Calculated properties

- ZrNiSi2 in Pmn21, (010) surface, 17.2 Å film: DFT-LDA calculated band gap 0.00 eV